First-principles data

At the DFT-r2SCAN level, the (10$\bar{1}$1) surface of NiFe$_{5}$O$_{8}$ (space group R$\bar{3}$m) (outermost layer Fe, subsurface Fe and 4 O) shows a workfunction of 3.71 eV.
According to DFT-r2SCAN, the (010) surface of ScPtZn (space group Cmcm) (outermost layer half a plane of Zn, subsurface Pt) has a workfunction of 4.16 eV.
At the DFT-r2SCAN level, the (001) surface of MoSi2-type Hf2Cu (space group I4/mmm) (ending in Cu over Hf) shows a workfunction of 4.30 eV.
At the DFT-r2SCAN level, the (10$\bar{1}$0) surface of MgCo$_{6}$P$_{4}$ (space group P$\bar{6}$m2) (outermost layer half a plane of Mg, subsurface 2 Co) shows a workfunction of 3.78 eV.
At the DFT-r2SCAN level, the (110) surface of La$_{3}$In$_{5}$ (space group Cmcm) (outermost layer half a plane of In, subsurface La) shows a workfunction of 3.73 eV.
According to DFT-r2SCAN, the (100) surface of ScZrAl2 (space group P4/mmm) (ending in half a plane of Al over ScZr) has a workfunction of 4.07 eV.
According to DFT-r2SCAN, the (010) surface of Nb$_{2}$BN (space group Cmcm) (outermost layer N, subsurface Nb) has a workfunction of 2.85 eV.
At the DFT-r2SCAN level, the (100) surface of perovskite-type CeRh$_{3}$B (outermost layer CeRh, subsurface Rh$_{2}$B) shows a workfunction of 3.44 eV.